Computed values

r²SCAN predicts that monoclinic cobalt monogermanide (remark: not checked against measurements) has a combined area of the spin-up and spin-down Fermi surfaces of 25.4 Å⁻², a v$_F$ (Fermi-surface average) of 4.82 ×10⁵ m/s and a density of states at the Fermi level of 0.478 states/(eV atom).

TASK predicts that LaCu2Si2 (I4/mmm) (remark: not checked against measurements) has a combined area of the spin-up and spin-down Fermi surfaces of 19.8 Å⁻², a v$_F$ (Fermi-surface average) of 8.24 ×10⁵ m/s and a density of states at the Fermi level of 0.267 states/(eV atom).

PBEsol gives Pd$_2$In (#62) (remark: not checked against measurements) a combined area of the spin-up and spin-down Fermi surfaces of 23.8 Å⁻², a v$_F$ (Fermi-surface average) of 6.71 ×10⁵ m/s and a density of states at the Fermi level of 0.438 states/(eV atom).

HSE06 predicts that Ta$_3$B$_4$ (#71) (remark: not checked against measurements) has a combined area of the spin-up and spin-down Fermi surfaces of 28.4 Å⁻², a v$_F$ (Fermi-surface average) of 9.02 ×10⁵ m/s and a density of states at the Fermi level of 0.214 states/(eV atom).

r²SCAN gives tetragonal molybdenum monoboride (remark: not checked against measurements) a combined area of the spin-up and spin-down Fermi surfaces of 29.4 Å⁻², a v$_F$ (Fermi-surface average) of 6.57 ×10⁵ m/s and a density of states at the Fermi level of 0.306 states/(eV atom).